Simulation summary

Al substituting for Sn in Pd9Sn2Bi [P4/mmm] (1 in 4) was studied in PBEsol (remark: doubtful: the average over energy may be far from the value at the Fermi level itself, and can even change the other way), where its density of states within about 0.4 eV of the Fermi level equals 0.311 states/eV per atom.
Mo<sub>4</sub>TaW<sub>3</sub> [Pmmm, No. 47] was studied in SG4, where its density of states within about 0.4 eV of the Fermi level equals 0.472 states/eV per atom.
Within HSE06, Zr6PdBi2 [P31m] is found to have a density of states within about 0.4 eV of the Fermi level of 0.525 states/eV per atom.
Hf3TiSe5Te3 [P3m1] was studied in v2-sregTM, where its density of states within about 0.4 eV of the Fermi level equals 0.283 states/eV per atom.
Within r2SCAN, Ag<sub>2</sub>Au<sub>2</sub>BiSn [I4mm, No. 107] is found to have a density of states within about 0.4 eV of the Fermi level of 0.322 states/eV per atom.
Within r2SCAN, I incorporated on the S sublattice (site 3 of 4) in MoS<sub>2</sub>Se<sub>2</sub>Ti [Pm, No. 6] (x_I = 12.5%) is found to have a density of states within about 0.4 eV of the Fermi level of 0.421 states/eV per atom.
Within PBEsol, Sn incorporated on the Zr sublattice in N<sub>3</sub>YZr<sub>2</sub> [P-3m1, No. 164] (1/8 substitution) is found to have a density of states within about 0.4 eV of the Fermi level of 0.310 states/eV per atom.
Within HSE06, a neutral Ga vacancy in GaAlBi2 [R3m] (28-atom cell) is found to have a density of states within about 0.4 eV of the Fermi level of 0.279 states/eV per atom.
Within HSE06, a neutral vacancy on the Zn sublattice (site 3 of 3) in Cu<sub>6</sub>InZn<sub>6</sub> [C2/m, No. 12] (calculated in a cell of 26 atoms) is found to have a density of states within about 0.4 eV of the Fermi level of 0.222 states/eV per atom.
ordered Ti<sub>4</sub>Sn<sub>0.5</sub>Ge<sub>0.5</sub>N<sub>2</sub>O [Imm2, No. 44] was studied in OFR2, where its density of states within about 0.4 eV of the Fermi level equals 0.515 states/eV per atom.
Pt substituting for Co in MnCo2Sn [Fm-3m] (1 in 16) was studied in PBEsol, where its density of states within about 0.4 eV of the Fermi level equals 0.411 states/eV per atom, its spin polarisation near the Fermi level equals 43.98 % and its largest spin moment on one atom equals 3.222 μB.
Fe incorporated on the Co sublattice in Co<sub>2</sub>P<sub>2</sub>Ti [P-3m1, No. 164] (x_Fe = 16.7%) was studied in PBEsol, where its density of states within about 0.4 eV of the Fermi level equals 0.763 states/eV per atom.
Within SG4, Nb incorporated on the vanadium sublattice (next to 1 S and 5 Se) in ordered MoVS<sub>2.5</sub>Se<sub>1.5</sub> [Pm, No. 6] (1/4 substitution) is found to have a density of states within about 0.4 eV of the Fermi level of 0.537 states/eV per atom.
Within MVS, Mg5Ag6Al [C2/m] is found to have a density of states within about 0.4 eV of the Fermi level of 0.254 states/eV per atom.
Within PBEsol, Au<sub>3</sub>Ca<sub>2</sub>Ga<sub>4</sub>In [P-4m2, No. 115] is found to have a density of states within about 0.4 eV of the Fermi level of 0.395 states/eV per atom.
Hf substituting for Ta in TaRu3Al2 [P4/mmm] (1 in 4) was studied in PBEsol, where its density of states within about 0.4 eV of the Fermi level equals 0.472 states/eV per atom.
Within rSCAN, IrMn<sub>2</sub>O<sub>4</sub> [Cmmm, No. 65] is found to have a density of states within about 0.4 eV of the Fermi level of 0.337 states/eV per atom, a spin polarisation near the Fermi level of 73.49 % and a largest spin moment on one atom of 4.257 μB.
Within r2SCAN, Pd incorporated on the Pt sublattice in L12 AlPt<sub>3</sub> (1/24 substitution) is found to have a density of states within about 0.4 eV of the Fermi level of 0.597 states/eV per atom.
MnSi<sub>2</sub> [I4/mmm, No. 139] was studied in MS0, where its density of states within about 0.4 eV of the Fermi level equals 0.181 states/eV per atom, its spin polarisation near the Fermi level equals 80.57 % and its largest spin moment on one atom equals 1.047 μB.
Within HISS, a neutral Ni antisite on the Pt site (site 1 of 2) in Ni<sub>8</sub>PdPt<sub>6</sub> [C2/m, No. 12] (calculated in a cell of 30 atoms) (remark: doubtful: the cells may be in different spin or electronic states, so their differences needn't come from the stated change) is found to have a density of states within about 0.4 eV of the Fermi level of 0.280 states/eV per atom, a spin polarisation near the Fermi level of -22.33 %, a net spin moment of the cell of 22.68 μB and a largest spin moment on one atom of 1.455 μB.
Within LDA, Ir incorporated on the Rh sublattice (14-fold site) in Al<sub>4</sub>NiRh<sub>3</sub> [P4/mmm, No. 123] (1/12 substitution) is found to have a density of states within about 0.4 eV of the Fermi level of 0.363 states/eV per atom.
Within r2SCAN, a neutral vacancy on the C sublattice in CCrN<sub>4</sub>Ti<sub>4</sub> [R-3m, No. 166] (calculated in a cell of 40 atoms) is found to have a density of states within about 0.4 eV of the Fermi level of 0.346 states/eV per atom, a spin polarisation near the Fermi level of -12.70 %, a net spin moment of the cell of 9.463 μB and a largest spin moment on one atom of 2.419 μB.
The neutral Al self-interstitial in AlCuMg<sub>14</sub> [P-6m2, No. 187] (calculated in a cell of 48 atoms) was studied in MS0, where its density of states within about 0.4 eV of the Fermi level equals 0.352 states/eV per atom.
Co<sub>5</sub>RuTaTi [Pmm2, No. 25] was studied in HSE06, where its density of states within about 0.4 eV of the Fermi level equals 0.596 states/eV per atom.
A neutral vacancy on the Ge sublattice in ordered Fe<sub>3</sub>Ge<sub>0.5</sub>Si<sub>0.5</sub> [P4/mmm, No. 123] (calculated in a cell of 32 atoms) was studied in SCAN+rVV10, where its density of states within about 0.4 eV of the Fermi level equals 0.509 states/eV per atom, its spin polarisation near the Fermi level equals -22.54 %, its net spin moment of the cell equals 57.16 μB and its largest spin moment on one atom equals 2.517 μB.
A neutral vacancy on the Sb sublattice (4-fold site) in PdRh<sub>4</sub>Sb<sub>3</sub>Sr<sub>2</sub> [P-4m2, No. 115] (calculated in a cell of 30 atoms) was studied in PBEsol, where its density of states within about 0.4 eV of the Fermi level equals 0.648 states/eV per atom.
Al<sub>6</sub>CN<sub>5</sub>Ti<sub>12</sub> [P-31m, No. 162] was studied in rMS-RPBEl, where its density of states within about 0.4 eV of the Fermi level equals 0.428 states/eV per atom and its energy of mixing from Ti2AlN and Ti2AlC in the P63/mmc structure equals -4.999 meV/atom.
Within LDA, a neutral In antisite on the Au site in AuIn<sub>2</sub>Ti [P4/mmm, No. 123] (calculated in a cell of 32 atoms) is found to have a density of states within about 0.4 eV of the Fermi level of 0.522 states/eV per atom.
HfN<sub>3</sub>Ti<sub>2</sub> [P-1, No. 2] was studied in r2SCAN, where its density of states within about 0.4 eV of the Fermi level equals 0.406 states/eV per atom.
Within HSE06, a neutral Cu antisite on the Ru site in Cu<sub>2</sub>O<sub>5</sub>Ru [C2/m, No. 12] (calculated in a cell of 32 atoms) is found to have a density of states within about 0.4 eV of the Fermi level of 0.235 states/eV per atom.
Ir incorporated on the Co sublattice in L21 AlCo<sub>2</sub>Ti (1/16 substitution) was studied in PBEsol, where its density of states within about 0.4 eV of the Fermi level equals 0.556 states/eV per atom, its spin polarisation near the Fermi level equals 38.92 %, its net spin moment of the cell equals 7.821 μB and its largest spin moment on one atom equals 0.648 μB.
Ga substituting for Cu (site 2 of 3) in η2-AlCu [C2/m] (6.67% Ga) was studied in HSE06, where its density of states within about 0.4 eV of the Fermi level equals 0.190 states/eV per atom.